Relaxed structures from a DFT study of Pt at the coincidence interface of Cu(111) with O-terminated α-quartz SiO2(0001)

They can include metastable forms and reference structures, such as a clean host or a free molecule. Learned potentials proposed many of the starting structures, and made any amorphous part.

A periodic cell (Cu86O36PtSi15), relaxed in r2SCAN with the first 21 atoms held:
138
Lattice="7.585 4.3792 0 -7.585 4.3792 0 0.9284 1.6236 25.1475" pbc="T T T"
Si -5.202 5.273 21.644
Si -0.145 5.273 21.644
Si 4.911 5.273 21.644
O -0.626 3.957 22.442
O 4.431 3.957 22.442
O 1.903 8.336 22.442
O -5.014 6.44 22.781
O 0.042 6.44 22.781
O 5.099 6.44 22.781
Cu -2.304 3.803 23.806
Cu 2.752 3.803 23.806
Cu 0.224 8.182 23.806
Cu 0.218 3.717 24.172
Cu -6.228 5.935 24.248
Cu -3.625 5.899 24.156
Cu -1.172 5.935 24.248
Cu 1.432 5.899 24.156
Cu 3.885 5.936 24.248
Cu 6.489 5.899 24.156
Cu -2.31 8.096 24.172
Cu 2.747 8.097 24.172
Cu -2.048 1.407 1.004
Cu 0.509 1.424 1.019
Cu -3.319 3.567 0.987
Cu 1.738 3.567 0.988
Cu -4.577 5.786 1.007
Cu -2.019 5.803 1.019
Cu 0.479 5.787 1.005
Cu 3.038 5.804 1.019
Cu -0.791 7.946 0.988
Cu -5.829 3.579 1.073
Cu -0.772 3.579 1.07
Cu 4.284 3.579 1.072
Cu -2.051 2.866 3.084
Cu 0.495 2.868 3.102
Cu 3.006 2.867 3.088
Cu -5.833 5.061 3.087
Cu -3.306 5.054 3.069
Cu -0.774 5.06 3.081
Cu 1.753 5.055 3.071
Cu 4.284 5.061 3.083
Cu 6.808 5.053 3.07
Cu -2.033 7.245 3.105
Cu 0.477 7.245 3.088
Cu 3.025 7.247 3.102
Cu -0.783 2.139 5.137
Cu -2.047 4.335 5.137
Cu 3.015 4.336 5.141
Cu -3.315 6.517 5.143
Cu 1.749 6.525 5.141
Cu 0.48 8.712 5.144
Cu 1.75 2.146 5.16
Cu -4.573 4.338 5.155
Cu 0.489 4.338 5.15
Cu 5.543 4.332 5.154
Cu -0.775 6.517 5.158
Cu 4.28 6.521 5.158
Cu 0.482 1.413 7.197
Cu -3.32 3.621 7.212
Cu -0.772 3.616 7.176
Cu 1.76 3.618 7.223
Cu 4.266 3.603 7.201
Cu -4.579 5.805 7.238
Cu -2.053 5.801 7.196
Cu 0.493 5.807 7.228
Cu 3.004 5.796 7.201
Cu 5.541 5.779 7.215
Cu -0.775 7.981 7.226
Cu 1.737 7.987 7.204
Cu 0.514 2.874 9.232
Cu -0.79 5.104 9.243
Cu -2.07 7.258 9.243
Cu 3.02 2.887 9.333
Cu 4.218 5.032 9.267
Cu 6.84 5.045 9.326
Cu -5.867 5.052 9.261
Cu -3.316 5.123 9.336
Cu 1.754 5.087 9.33
Cu 2.959 7.249 9.258
Cu 0.494 7.265 9.334
Pt -2.028 2.886 9.357
Cu 1.69 2.096 11.232
Cu -4.655 4.338 11.236
Cu 0.398 4.336 11.217
Cu 5.461 4.332 11.225
Cu -0.844 6.487 11.23
Cu 4.17 6.45 11.29
Cu -0.836 2.142 11.531
Cu -2.121 4.317 11.508
Cu 2.928 4.295 11.453
Cu -3.358 6.529 11.479
Cu 1.682 6.516 11.482
Cu 0.418 8.686 11.454
Cu 1.028 3.241 13.317
Cu -1.49 7.623 13.319
Cu 3.543 7.635 13.347
O 2.597 4.144 13.446
O 0.079 8.528 13.446
O -0.525 2.307 13.517
O -2.466 4.152 13.469
O -3.048 6.696 13.509
O 1.999 6.687 13.511
Si -2.668 5.429 14.439
Si 2.388 5.41 14.427
Si 7.448 5.408 14.434
O 1.24 1.398 15.214
O -1.285 5.786 15.214
O 3.77 5.773 15.205
O 1.236 5.047 15.508
O 6.292 5.045 15.509
O -3.82 5.065 15.519
Si -5.218 5.321 16.284
Si -0.157 5.317 16.277
Si 4.896 5.314 16.274
O -0.617 3.931 16.959
O 4.439 3.929 16.96
O 1.917 8.311 16.964
O -5.043 6.498 17.366
O 0.028 6.492 17.361
O 5.078 6.494 17.354
Si -1.565 3.22 18.065
Si 3.492 3.223 18.07
Si 0.967 7.601 18.07
O -2.514 4.338 18.733
O 2.546 4.343 18.736
O 0.016 8.718 18.734
O -0.619 2.5 19.153
O -3.144 6.881 19.154
O 1.913 6.884 19.16
Si -2.665 5.502 19.853
Si 2.391 5.505 19.856
Si 7.447 5.503 19.853
O -6.289 5.758 20.543
O -1.231 5.756 20.541
O 3.825 5.759 20.544
O -3.77 5.028 20.923
O 1.288 5.027 20.925
O 6.343 5.027 20.924

A periodic cell (Cu86O36PtSi15), relaxed in r2SCAN with the first 21 atoms held:
138
Lattice="7.585 4.3792 0 -7.585 4.3792 0 0.9284 1.6236 25.1475" pbc="T T T"
Si -5.202 5.273 21.644
Si -0.145 5.273 21.644
Si 4.911 5.273 21.644
O -0.626 3.957 22.442
O 4.431 3.957 22.442
O 1.903 8.336 22.442
O -5.014 6.44 22.781
O 0.042 6.44 22.781
O 5.099 6.44 22.781
Cu -2.304 3.803 23.806
Cu 2.752 3.803 23.806
Cu 0.224 8.182 23.806
Cu 0.218 3.717 24.172
Cu -6.228 5.935 24.248
Cu -3.625 5.899 24.156
Cu -1.172 5.935 24.248
Cu 1.432 5.899 24.156
Cu 3.885 5.936 24.248
Cu 6.489 5.899 24.156
Cu -2.31 8.096 24.172
Cu 2.747 8.097 24.172
Cu -2.049 1.408 1.005
Cu 0.509 1.426 1.017
Cu -3.32 3.57 0.989
Cu 1.737 3.57 0.989
Cu -4.575 5.787 1.007
Cu -2.019 5.805 1.02
Cu 0.481 5.787 1.007
Cu 3.037 5.805 1.02
Cu -0.791 7.949 0.987
Cu -5.829 3.581 1.073
Cu -0.772 3.581 1.072
Cu 4.285 3.582 1.072
Cu -2.053 2.869 3.084
Cu 0.496 2.87 3.101
Cu 3.007 2.87 3.086
Cu -5.832 5.064 3.082
Cu -3.306 5.057 3.075
Cu -0.775 5.062 3.088
Cu 1.751 5.057 3.075
Cu 4.282 5.065 3.084
Cu 6.807 5.057 3.07
Cu -2.032 7.25 3.102
Cu 0.476 7.248 3.084
Cu 3.022 7.25 3.106
Cu -0.786 2.147 5.138
Cu -2.049 4.334 5.144
Cu 3.014 4.34 5.142
Cu -3.308 6.526 5.142
Cu 1.74 6.524 5.143
Cu 0.483 8.715 5.138
Cu 1.755 2.148 5.156
Cu -4.574 4.343 5.152
Cu 0.487 4.337 5.154
Cu 5.541 4.34 5.152
Cu -0.776 6.522 5.162
Cu 4.277 6.528 5.16
Cu 0.492 1.431 7.175
Cu -3.314 3.624 7.227
Cu -0.79 3.618 7.2
Cu 1.76 3.622 7.223
Cu 4.267 3.61 7.204
Cu -4.564 5.81 7.228
Cu -2.053 5.797 7.203
Cu 0.484 5.797 7.239
Cu 3 5.801 7.199
Cu 5.522 5.816 7.216
Cu -0.778 7.98 7.215
Cu 1.742 7.986 7.198
Cu 0.488 2.923 9.233
Cu -5.817 5.058 9.243
Cu 2.993 7.25 9.243
Cu -2.055 2.935 9.33
Cu 3.022 2.888 9.335
Cu -3.304 5.089 9.33
Cu -0.818 5.067 9.264
Cu 1.754 5.086 9.329
Cu 4.209 5.052 9.267
Cu -2.086 7.232 9.259
Cu 0.519 7.238 9.341
Pt 6.816 5.094 9.357
Cu 1.685 2.092 11.22
Cu -4.647 4.327 11.228
Cu 0.401 4.337 11.232
Cu -0.838 6.477 11.241
Cu 4.216 6.48 11.226
Cu 5.415 4.31 11.29
Cu -0.831 2.137 11.532
Cu -2.11 4.309 11.455
Cu 2.927 4.295 11.454
Cu -3.369 6.508 11.482
Cu 1.708 6.511 11.474
Cu 0.426 8.667 11.518
Cu 1.038 3.223 13.318
Cu 3.568 7.605 13.319
O -2.449 4.131 13.447
O 2.607 4.127 13.449
Cu -1.478 7.595 13.351
O -0.519 2.296 13.521
O -3.041 6.672 13.505
O 2.015 6.668 13.498
O 0.087 8.505 13.489
Si -2.662 5.397 14.427
Si 2.396 5.397 14.424
Si 7.455 5.406 14.449
O 1.25 1.403 15.22
O -1.28 5.765 15.204
O 3.777 5.763 15.203
O -3.815 5.04 15.509
O 1.243 5.042 15.507
O 6.301 5.052 15.529
Si -5.206 5.311 16.281
Si -0.152 5.308 16.274
Si 4.898 5.315 16.281
O -0.612 3.925 16.961
O 4.445 3.931 16.968
O 1.917 8.305 16.962
O -5.022 6.485 17.365
O 0.026 6.49 17.352
O 5.069 6.5 17.358
Si -1.565 3.22 18.067
Si 3.498 3.219 18.073
Si 0.966 7.596 18.066
O -2.509 4.342 18.734
O 2.542 4.335 18.736
O 0.016 8.713 18.734
O -0.62 2.495 19.152
O -3.141 6.884 19.163
O 1.91 6.877 19.155
Si -2.664 5.503 19.855
Si 2.391 5.5 19.854
Si 7.447 5.498 19.852
O -6.289 5.755 20.541
O -1.23 5.757 20.542
O 3.825 5.756 20.541
O -3.769 5.026 20.925
O 1.288 5.025 20.927
O 6.343 5.025 20.925

A periodic cell (Cu86O36PtSi15), relaxed in r2SCAN with the first 21 atoms held:
138
Lattice="7.585 4.3792 0 -7.585 4.3792 0 0.9284 1.6236 25.1475" pbc="T T T"
Si -5.202 5.273 21.644
Si -0.145 5.273 21.644
Si 4.911 5.273 21.644
O -0.626 3.957 22.442
O 4.431 3.957 22.442
O 1.903 8.336 22.442
O -5.014 6.44 22.781
O 0.042 6.44 22.781
O 5.099 6.44 22.781
Cu -2.304 3.803 23.806
Cu 2.752 3.803 23.806
Cu 0.224 8.182 23.806
Cu 0.218 3.717 24.172
Cu -6.228 5.935 24.248
Cu -3.625 5.899 24.156
Cu -1.172 5.935 24.248
Cu 1.432 5.899 24.156
Cu 3.885 5.936 24.248
Cu 6.489 5.899 24.156
Cu -2.31 8.096 24.172
Cu 2.747 8.097 24.172
Cu -2.053 1.403 1.007
Cu 0.505 1.421 1.019
Cu -3.323 3.564 0.987
Cu 1.734 3.563 0.987
Cu -4.58 5.783 1.004
Cu -2.023 5.8 1.022
Cu 0.475 5.782 1.006
Cu 3.034 5.8 1.022
Cu -0.794 7.944 0.987
Cu -5.832 3.576 1.07
Cu -0.776 3.577 1.074
Cu 4.281 3.577 1.073
Cu -2.061 2.862 3.087
Cu 0.487 2.861 3.102
Cu 2.999 2.86 3.084
Cu -3.313 5.049 3.071
Cu 1.743 5.045 3.073
Cu 6.799 5.049 3.068
Cu -5.839 5.055 3.081
Cu -0.783 5.055 3.091
Cu 4.274 5.055 3.091
Cu -2.039 7.242 3.106
Cu 0.47 7.239 3.082
Cu 3.015 7.24 3.102
Cu -0.802 2.136 5.139
Cu -4.581 4.327 5.148
Cu -2.061 4.328 5.148
Cu 3 4.32 5.147
Cu -3.318 6.515 5.143
Cu 1.732 6.505 5.14
Cu 0.469 8.703 5.134
Cu 1.741 2.135 5.153
Cu 0.473 4.32 5.157
Cu 5.534 4.332 5.157
Cu -0.783 6.513 5.163
Cu 4.263 6.515 5.162
Cu 0.443 1.417 7.17
Cu -3.321 3.6 7.234
Cu -0.809 3.599 7.207
Cu 1.736 3.601 7.234
Cu 4.259 3.602 7.206
Cu -4.568 5.8 7.208
Cu -2.058 5.787 7.206
Cu 0.466 5.776 7.235
Cu 2.991 5.778 7.205
Cu 5.513 5.794 7.233
Cu -0.796 7.977 7.228
Cu 1.726 7.951 7.172
Cu -2.052 2.884 9.33
Cu 0.429 2.894 9.262
Cu 3.028 2.906 9.338
Pt -5.886 5.044 9.283
Cu -0.827 5.043 9.275
Cu 4.229 5.049 9.272
Cu -3.28 5.075 9.336
Cu 1.747 5.066 9.328
Cu 6.746 5.078 9.313
Cu -2.078 7.242 9.253
Cu 0.457 7.206 9.319
Cu 2.993 7.209 9.261
Cu 5.48 4.338 11.234
Cu 0.429 4.354 11.244
Cu -0.823 6.486 11.24
Cu 4.25 6.482 11.243
Cu 1.719 2.151 11.289
Cu -4.588 4.326 11.291
Cu -0.815 2.15 11.462
Cu -2.077 4.311 11.464
Cu 2.972 4.325 11.461
Cu -3.32 6.535 11.469
Cu 1.721 6.518 11.467
Cu 0.445 8.694 11.475
Cu 1.052 3.254 13.346
Cu -1.498 7.615 13.322
Cu 3.617 7.605 13.346
O 0.074 8.514 13.443
O -0.493 2.302 13.488
O -2.409 4.145 13.465
O 2.62 4.159 13.458
O -3.054 6.679 13.501
O 2.038 6.706 13.496
Si -2.658 5.417 14.431
Si 2.398 5.432 14.427
Si 7.455 5.408 14.418
O 1.247 1.386 15.204
O -1.292 5.804 15.224
O 3.771 5.797 15.219
O -3.816 5.042 15.502
O 1.23 5.072 15.492
O 6.293 5.06 15.491
Si -5.207 5.316 16.273
Si -0.156 5.332 16.277
Si 4.906 5.326 16.274
O -0.604 3.943 16.958
O 4.452 3.941 16.959
O 1.927 8.315 16.97
O -5.025 6.505 17.342
O 0.032 6.503 17.363
O 5.096 6.501 17.356
Si -1.552 3.231 18.066
Si 3.5 3.229 18.061
Si 0.973 7.609 18.073
O -2.506 4.347 18.73
O 2.547 4.346 18.727
O 0.02 8.728 18.732
O -0.608 2.513 19.156
O -3.145 6.885 19.151
O 1.913 6.888 19.164
Si -2.665 5.507 19.852
Si 2.391 5.504 19.853
Si 7.449 5.511 19.854
O -6.288 5.761 20.545
O -1.233 5.76 20.544
O 3.824 5.756 20.543
O -3.771 5.029 20.919
O 1.285 5.024 20.92
O 6.342 5.032 20.919

A periodic cell (Cu86O36PtSi15), relaxed in r2SCAN with the first 21 atoms held:
138
Lattice="7.585 4.3792 0 -7.585 4.3792 0 0.9284 1.6236 25.1475" pbc="T T T"
Si -5.202 5.273 21.644
Si -0.145 5.273 21.644
Si 4.911 5.273 21.644
O -0.626 3.957 22.442
O 4.431 3.957 22.442
O 1.903 8.336 22.442
O -5.014 6.44 22.781
O 0.042 6.44 22.781
O 5.099 6.44 22.781
Cu -2.304 3.803 23.806
Cu 2.752 3.803 23.806
Cu 0.224 8.182 23.806
Cu 0.218 3.717 24.172
Cu -6.228 5.935 24.248
Cu -3.625 5.899 24.156
Cu -1.172 5.935 24.248
Cu 1.432 5.899 24.156
Cu 3.885 5.936 24.248
Cu 6.489 5.899 24.156
Cu -2.31 8.096 24.172
Cu 2.747 8.097 24.172
Cu -2.053 1.406 1.006
Cu 0.504 1.424 1.022
Cu -3.323 3.566 0.986
Cu 1.733 3.566 0.989
Cu -4.581 5.785 1.006
Cu -2.023 5.803 1.022
Cu 0.475 5.786 1.006
Cu 3.033 5.803 1.019
Cu -0.796 7.946 0.989
Cu -5.833 3.579 1.071
Cu -0.776 3.579 1.074
Cu 4.281 3.578 1.074
Cu -2.06 2.867 3.085
Cu 0.486 2.866 3.11
Cu 2.996 2.863 3.089
Cu -5.842 5.059 3.084
Cu -3.314 5.053 3.07
Cu -0.782 5.061 3.09
Cu 1.743 5.052 3.07
Cu 4.271 5.06 3.085
Cu 6.796 5.055 3.075
Cu -2.043 7.245 3.11
Cu 0.467 7.246 3.084
Cu 3.014 7.246 3.102
Cu -0.802 2.144 5.148
Cu -4.585 4.336 5.148
Cu -2.055 4.335 5.144
Cu 2.996 4.325 5.141
Cu -3.325 6.514 5.149
Cu 1.728 6.518 5.135
Cu 0.462 8.714 5.141
Cu 1.736 2.135 5.164
Cu 0.476 4.334 5.159
Cu 5.522 4.335 5.158
Cu -0.788 6.524 5.165
Cu 4.268 6.519 5.155
Cu 0.452 1.42 7.207
Cu -3.305 3.622 7.201
Cu -0.8 3.608 7.211
Cu 1.731 3.598 7.232
Cu 4.25 3.598 7.209
Cu -4.593 5.798 7.243
Cu -2.064 5.8 7.209
Cu 0.461 5.797 7.237
Cu 2.987 5.769 7.17
Cu 5.52 5.798 7.242
Cu -0.808 7.995 7.231
Cu 1.699 7.998 7.17
Cu -2.016 2.888 9.344
Cu 0.445 2.874 9.262
Cu 3.008 2.878 9.336
Cu 1.717 5.039 9.32
Cu 4.24 5.021 9.279
Cu -5.912 5.089 9.278
Cu -3.3 5.116 9.34
Cu -0.829 5.059 9.274
Cu 6.788 5.092 9.33
Cu -2.083 7.255 9.262
Cu 0.427 7.271 9.323
Pt 2.973 7.253 9.269
Cu 1.702 2.138 11.247
Cu 5.492 4.343 11.246
Cu 0.416 4.356 11.244
Cu -0.825 6.494 11.245
Cu -4.637 4.41 11.288
Cu 4.28 6.469 11.291
Cu 0.427 8.711 11.449
Cu -0.802 2.159 11.488
Cu -2.087 4.331 11.457
Cu 2.962 4.319 11.451
Cu 1.718 6.541 11.497
Cu -3.338 6.552 11.49
Cu 1.045 3.255 13.333
Cu -1.464 7.629 13.334
Cu 3.576 7.632 13.345
O -2.443 4.162 13.439
O 2.617 4.156 13.44
O 0.102 8.541 13.442
O -0.508 2.323 13.518
O -3.024 6.708 13.518
O 2.02 6.695 13.513
Si -2.647 5.425 14.428
Si 2.408 5.417 14.428
Si 7.467 5.422 14.429
O 1.261 1.404 15.211
O -1.263 5.774 15.207
O 3.79 5.779 15.204
O 1.259 5.049 15.511
O 6.313 5.049 15.505
O -3.8 5.058 15.508
Si -5.195 5.324 16.277
Si -0.137 5.319 16.277
Si 4.918 5.321 16.273
O -0.592 3.939 16.972
O 4.461 3.941 16.967
O 1.936 8.32 16.968
O 5.096 6.505 17.348
O -5.018 6.505 17.355
O 0.041 6.506 17.35
Si -1.553 3.231 18.068
Si 3.506 3.233 18.068
Si 0.977 7.612 18.066
O -2.509 4.349 18.727
O 2.55 4.35 18.729
O 0.022 8.729 18.728
O -0.619 2.509 19.164
O -3.141 6.891 19.162
O 1.914 6.891 19.161
Si -2.665 5.508 19.852
Si 2.392 5.509 19.853
Si 7.447 5.506 19.854
O -6.29 5.76 20.546
O -1.232 5.758 20.544
O 3.825 5.761 20.545
O -3.771 5.028 20.92
O 1.286 5.028 20.921
O 6.342 5.025 20.922

A periodic cell (Cu86O36PtSi15), relaxed in r2SCAN with the first 21 atoms held:
138
Lattice="7.585 4.3792 0 -7.585 4.3792 0 0.9284 1.6236 25.1475" pbc="T T T"
Si -5.202 5.273 21.644
Si -0.145 5.273 21.644
Si 4.911 5.273 21.644
O -0.626 3.957 22.442
O 4.431 3.957 22.442
O 1.903 8.336 22.442
O -5.014 6.44 22.781
O 0.042 6.44 22.781
O 5.099 6.44 22.781
Cu -2.304 3.803 23.806
Cu 2.752 3.803 23.806
Cu 0.224 8.182 23.806
Cu 0.218 3.717 24.172
Cu -6.228 5.935 24.248
Cu -3.625 5.899 24.156
Cu -1.172 5.935 24.248
Cu 1.432 5.899 24.156
Cu 3.885 5.936 24.248
Cu 6.489 5.899 24.156
Cu -2.31 8.096 24.172
Cu 2.747 8.097 24.172
Cu -2.052 1.408 1.005
Cu 0.505 1.426 1.02
Cu -3.322 3.568 0.987
Cu 1.735 3.568 0.988
Cu -4.58 5.788 1.004
Cu -2.021 5.805 1.02
Cu 0.477 5.787 1.005
Cu 3.035 5.804 1.02
Cu -0.793 7.948 0.988
Cu -5.831 3.581 1.072
Cu -0.775 3.581 1.072
Cu 4.282 3.58 1.073
Cu -2.058 2.87 3.084
Cu 0.488 2.871 3.105
Cu 3 2.869 3.085
Cu -5.838 5.064 3.082
Cu -3.311 5.057 3.068
Cu -0.779 5.064 3.087
Cu 1.745 5.055 3.072
Cu 4.276 5.062 3.087
Cu 6.801 5.058 3.072
Cu 0.472 7.248 3.085
Cu 3.018 7.248 3.102
Cu -2.037 7.25 3.105
Cu -0.797 2.148 5.142
Cu -4.579 4.34 5.146
Cu -2.053 4.339 5.138
Cu 3.003 4.334 5.144
Cu -3.317 6.526 5.137
Cu 1.737 6.521 5.138
Cu 0.472 8.717 5.137
Cu 1.742 2.148 5.155
Cu 0.478 4.339 5.159
Cu 5.535 4.34 5.16
Cu -0.78 6.528 5.163
Cu 4.272 6.523 5.158
Cu 0.457 1.427 7.188
Cu -3.313 3.615 7.213
Cu -0.805 3.615 7.204
Cu 1.738 3.614 7.233
Cu 4.259 3.611 7.206
Cu -4.583 5.811 7.212
Cu -2.055 5.807 7.194
Cu 0.476 5.805 7.242
Cu 2.993 5.793 7.196
Cu 5.524 5.806 7.242
Cu -0.785 8.001 7.235
Cu 1.725 7.989 7.182
Cu 0.44 2.884 9.239
Cu -5.9 5.083 9.198
Cu 2.981 7.235 9.197
Cu -2.074 7.265 9.247
Cu -2.047 2.891 9.334
Cu 3.011 2.893 9.325
Cu -3.285 5.108 9.265
Cu -0.823 5.063 9.262
Cu 1.743 5.087 9.331
Cu 4.227 5.058 9.266
Cu 6.798 5.092 9.328
Cu 0.487 7.274 9.328
Cu 1.661 2.138 11.219
Pt -4.65 4.347 11.235
Cu 0.405 4.339 11.23
Cu 5.46 4.348 11.232
Cu -0.834 6.492 11.226
Cu 4.218 6.475 11.243
Cu -0.842 2.15 11.475
Cu -2.071 4.327 11.467
Cu 2.943 4.31 11.45
Cu 1.666 6.494 11.498
Cu -3.332 6.556 11.478
Cu 0.371 8.687 11.459
Cu 1.034 3.231 13.324
Cu -1.481 7.611 13.322
O 2.61 4.123 13.441
Cu 3.594 7.598 13.398
O -0.509 2.281 13.494
O -2.418 4.128 13.479
O -3.029 6.68 13.518
O 2.028 6.664 13.523
O 0.089 8.501 13.465
Si -2.638 5.408 14.438
Si 2.409 5.384 14.432
Si 7.468 5.398 14.431
O 1.27 1.394 15.195
O 3.8 5.748 15.195
O -1.254 5.778 15.211
O 1.265 5.023 15.523
O -3.79 5.054 15.525
O 6.326 5.055 15.529
Si -5.194 5.323 16.274
Si -0.133 5.311 16.28
Si 4.922 5.312 16.28
O -0.603 3.934 16.972
O 4.467 3.934 16.977
O 1.93 8.322 16.968
O -5.026 6.508 17.351
O 0.05 6.494 17.356
O 5.08 6.504 17.351
Si -1.561 3.225 18.068
Si 3.501 3.228 18.07
Si 0.979 7.608 18.068
O -2.511 4.343 18.734
O 2.549 4.349 18.73
O 0.019 8.719 18.733
O -0.623 2.5 19.16
O -3.151 6.883 19.166
O 1.919 6.892 19.164
Si -2.667 5.503 19.856
Si 2.392 5.508 19.853
Si 7.447 5.501 19.854
O -6.289 5.758 20.544
O -1.233 5.758 20.546
O 3.826 5.759 20.545
O -3.769 5.024 20.927
O 1.287 5.029 20.922
O 6.344 5.023 20.926

A periodic cell (Cu86O36PtSi15), relaxed in r2SCAN with the first 21 atoms held:
138
Lattice="7.585 4.3792 0 -7.585 4.3792 0 0.9284 1.6236 25.1475" pbc="T T T"
Si -5.202 5.273 21.644
Si -0.145 5.273 21.644
Si 4.911 5.273 21.644
O -0.626 3.957 22.442
O 4.431 3.957 22.442
O 1.903 8.336 22.442
O -5.014 6.44 22.781
O 0.042 6.44 22.781
O 5.099 6.44 22.781
Cu -2.304 3.803 23.806
Cu 2.752 3.803 23.806
Cu 0.224 8.182 23.806
Cu 0.218 3.717 24.172
Cu -6.228 5.935 24.248
Cu -3.625 5.899 24.156
Cu -1.172 5.935 24.248
Cu 1.432 5.899 24.156
Cu 3.885 5.936 24.248
Cu 6.489 5.899 24.156
Cu -2.31 8.096 24.172
Cu 2.747 8.097 24.172
Cu -2.048 1.405 1.005
Cu 0.509 1.423 1.019
Cu -3.32 3.565 0.987
Cu 1.738 3.566 0.987
Cu -4.577 5.784 1.006
Cu -2.018 5.801 1.019
Cu 0.48 5.785 1.006
Cu 3.037 5.802 1.019
Cu -0.791 7.944 0.987
Cu -5.829 3.579 1.073
Cu -0.771 3.578 1.072
Cu 4.284 3.577 1.072
Cu -2.051 2.863 3.082
Cu 0.497 2.866 3.104
Cu 3.005 2.861 3.086
Cu -3.306 5.049 3.07
Cu -5.833 5.059 3.087
Cu -0.773 5.058 3.087
Cu 1.751 5.051 3.071
Cu 4.282 5.057 3.082
Cu 6.808 5.051 3.07
Cu -2.033 7.241 3.104
Cu 0.475 7.243 3.086
Cu 3.022 7.244 3.102
Cu -0.781 2.138 5.136
Cu -2.043 4.328 5.137
Cu 3.011 4.326 5.136
Cu 5.542 4.327 5.148
Cu -3.313 6.509 5.142
Cu 1.741 6.517 5.138
Cu 0.479 8.709 5.144
Cu 1.753 2.139 5.166
Cu -4.573 4.332 5.151
Cu 0.49 4.333 5.158
Cu -0.776 6.516 5.165
Cu 4.28 6.516 5.15
Cu 0.476 1.414 7.203
Cu -3.306 3.611 7.209
Cu -0.781 3.605 7.196
Cu 1.755 3.608 7.236
Cu 4.267 3.59 7.189
Cu -4.577 5.79 7.243
Cu -2.051 5.783 7.201
Cu 0.485 5.797 7.244
Cu 3 5.788 7.18
Cu 5.545 5.792 7.209
Cu -0.782 7.985 7.232
Cu 1.731 7.984 7.196
Cu 0.47 2.867 9.247
Cu 4.252 5.022 9.196
Cu -2.067 7.231 9.238
Cu 2.972 7.26 9.193
Cu -2.008 2.893 9.265
Cu 3.023 2.877 9.334
Cu -5.877 5.05 9.265
Cu -3.303 5.075 9.329
Cu -0.812 5.05 9.262
Cu 1.763 5.081 9.327
Cu 6.813 5.077 9.317
Cu 0.491 7.259 9.335
Cu 1.702 2.096 11.235
Cu -4.655 4.339 11.242
Cu 0.424 4.337 11.225
Cu 5.483 4.292 11.214
Cu -0.832 6.479 11.232
Pt 4.225 6.473 11.233
Cu 0.421 8.688 11.446
Cu -0.783 2.147 11.467
Cu -2.068 4.328 11.462
Cu 2.928 4.264 11.468
Cu -3.348 6.503 11.472
Cu 1.661 6.509 11.505
Cu 1.041 3.25 13.324
Cu -1.481 7.624 13.323
Cu 3.554 7.637 13.392
O 0.077 8.549 13.431
O -0.516 2.33 13.509
O -2.455 4.165 13.46
O 2.606 4.152 13.47
O -3.042 6.703 13.497
O 1.99 6.705 13.543
Si -2.666 5.434 14.431
Si 2.382 5.42 14.444
Si 7.442 5.428 14.422
O 1.23 1.401 15.219
O -1.293 5.802 15.223
O 3.754 5.788 15.236
O 1.225 5.045 15.516
O -3.828 5.073 15.503
O 6.28 5.054 15.489
Si -5.221 5.325 16.279
Si -0.166 5.324 16.282
Si 4.897 5.315 16.279
O -0.627 3.939 16.963
O 4.449 3.925 16.962
O 1.921 8.315 16.965
O -5.04 6.5 17.364
O 0.026 6.498 17.367
O 5.089 6.483 17.369
Si -1.564 3.222 18.072
Si 3.495 3.224 18.068
Si 0.969 7.606 18.07
O -2.519 4.335 18.739
O 2.55 4.347 18.732
O 0.019 8.727 18.732
O -0.613 2.511 19.162
O -3.149 6.881 19.159
O 1.912 6.889 19.162
Si -2.667 5.502 19.855
Si 2.391 5.507 19.854
Si 7.448 5.508 19.854
O -6.288 5.759 20.545
O -1.232 5.757 20.544
O 3.824 5.76 20.546
O -3.768 5.027 20.929
O 1.287 5.028 20.924
O 6.343 5.029 20.923
